Simulation summary

Pd6S [P21/c, no. 14]
functional: r2SCAN meta-GGA
formation energy per atom: -0.1 eV/atom

Ba4N4Zr(1 0 1) [P-1, no. 2]
functional: r2SCAN meta-GGA
ionization energy: 1.4 eV

Sc3ZrO [Cm], (001) surface
functional: r2SCAN meta-GGA
surface energy σ: 1.5 J m⁻²

AlC2Hf4(1 3 0) [Cmcm, no. 63]
functional: r2SCAN meta-GGA
surface energy σ: 1.9 J m⁻²

double perovskite barium manganese tungstate
functional: r²SCANh
formation energy per atom: -2.8 eV/atom

CdGaSbTe [Pmn21]
functional: r²SCAN+rVV10
modulus of rigidity (G): 22 GPa
elastic modulus (E): 57 GPa

MnZn2(1 1 6) [I41/amd, no. 141]
functional: r2SCAN meta-GGA
non-dissociative H2O adsorption energy with the r2SCAN functional: -0.45 eV

Mn16O31F [Fmm2]
functional: r²SCAN+U
ρ_calc: 5.15 g/cm³
decomposition energy (negative if stable): 13 meV/atom
DOS at the Fermi level: 0.08 per eV per atom

LiOSc2 [R-3m, no. 166]
functional: r2SCAN meta-GGA
net magnetization: 0.0 μB per atom

HfOZr2 [C2/c, no. 15]
functional: r2SCAN meta-GGA
K0: 145 GPa

CuTa2(1 0 0) [I4/mcm, no. 140]
functional: r2SCAN meta-GGA
surface energy σ: 2.8 J m⁻²

BiPd2Te2 [P63/mmc, no. 194]
functional: r²SCAN+rVV10
K0: 59 GPa